Calculated properties

[PBEsol against the same mixture relaxed again] PtTmGe2 (Immm), compare: mixture: E(compound) − E(competing-phase mixture) in PBEsol = 1 meV atom⁻¹
[PBEsol, with HSE06's band energies] Sr2SiSe2S2 (Ama2): hole mobility along the highest-mobility axis (full matrix elements) = 11 cm²/Vs, abs(S) at nh = 10¹⁸ cm⁻³ (same model) = 500 μV/K, hole DOS effective mass from the HSE06 band structure = 1.29 m0, electron mobility weighted by the density-of-states effective mass to the power 3/2 = 15 cm²/Vs, p-type weighted mobility μp(md*/m0)^(3/2) = 14 cm²/Vs, ambipolar mobility = 13.6 cm²/Vs